r2SCAN+U predicts that Fe2VO4F2 (space group P42/mnm) has a largest altermagnetic splitting of 0.73 eV, a mean altermagnetic splitting of 0.028 eV and a lead of the best altermagnetic order over the best other of 0.7 meV per magnetic atom.

r2SCAN gives strontium copper borate (SrCu2(BO3)2) (space group I-42m) a largest altermagnetic splitting of 0.04 eV, a mean altermagnetic splitting of 0.005 eV and a lead of the best altermagnetic order over the best other of 0.1 meV per magnetic atom.

r2SCAN+rVV10 predicts that CuFeO(AsO4) (space group C2/c) has a largest altermagnetic splitting of 0.37 eV, a mean altermagnetic splitting of 0.062 eV and a lead of the best altermagnetic order over the best other of 21.5 meV per magnetic atom.

r2SCAN gives KCuF4 (space group I4/mcm) a largest altermagnetic splitting of 0.04 eV and a lead of the best altermagnetic order over the best other of 8.5 meV per magnetic atom.

r2SCAN+U gives MnV2O5 (space group C2/c) a largest altermagnetic splitting of 0.52 eV, a mean altermagnetic splitting of 0.069 eV and a lead of the best altermagnetic order over the best other of 1.8 meV per magnetic atom.

r2SCAN predicts that CsFeOSe (space group Ima2) has a largest altermagnetic splitting of 0.26 eV, a mean altermagnetic splitting of 0.040 eV and a lead of the best altermagnetic order over the best other of 87.9 meV per magnetic atom.

r2SCAN+U predicts that Mg4Co2PtO8 (space group I4/mmm) has a largest altermagnetic splitting of 0.36 eV, a mean altermagnetic splitting of 0.051 eV and a lead of the best altermagnetic order over the best other of 22.8 meV per magnetic atom.

r2SCAN+rVV10 predicts that AgFeCl3 (space group Cc) has a largest altermagnetic splitting of 0.04 eV, a mean altermagnetic splitting of 0.011 eV and a lead of the best altermagnetic order over the best other of 12.5 meV per magnetic atom.

r2SCAN predicts that Ca5V4O9 (space group I4/mmm) has a largest altermagnetic splitting of 0.09 eV, a mean altermagnetic splitting of 0.012 eV and a lead of the best altermagnetic order over the best other of 17.7 meV per magnetic atom.

r2SCAN+U predicts that Fe2VF6 (space group P42/mnm) has a largest altermagnetic splitting of 0.07 eV, a mean altermagnetic splitting of 0.014 eV and a lead of the best altermagnetic order over the best other of 6.4 meV per magnetic atom.

r2SCAN gives Cs2ZnCo2S4 (space group P42/nnm) a largest altermagnetic splitting of 0.35 eV, a mean altermagnetic splitting of 0.057 eV and a lead of the best altermagnetic order over the best other of 0.0 meV per magnetic atom.

r2SCAN+U predicts that FeNbO4 (space group I41md) has a largest altermagnetic splitting of 0.61 eV, a mean altermagnetic splitting of 0.102 eV and a lead of the best altermagnetic order over the best other of 28.0 meV per magnetic atom.

r2SCAN+U predicts that Mn2NbO3F3 (space group P21) has a largest altermagnetic splitting of 0.21 eV, a mean altermagnetic splitting of 0.063 eV and a lead of the best altermagnetic order over the best other of 2.9 meV per magnetic atom.

r2SCAN+U predicts that Mn2FeCl6 (space group Pbcn) has a largest altermagnetic splitting of 0.05 eV, a mean altermagnetic splitting of 0.005 eV and a lead of the best altermagnetic order over the best other of 9.3 meV per magnetic atom.

r2SCAN predicts that Mn2(CN2)S (space group P-6m2) has a largest altermagnetic splitting of 0.29 eV, a mean altermagnetic splitting of 0.068 eV and a lead of the best altermagnetic order over the best other of 36.7 meV per magnetic atom.

r2SCAN+U predicts that lithium iron(II) phosphate (LiFePO4) (space group Cmcm) has a largest altermagnetic splitting of 0.01 eV, a mean altermagnetic splitting of 0.003 eV and a lead of the best altermagnetic order over the best other of 0.5 meV per magnetic atom.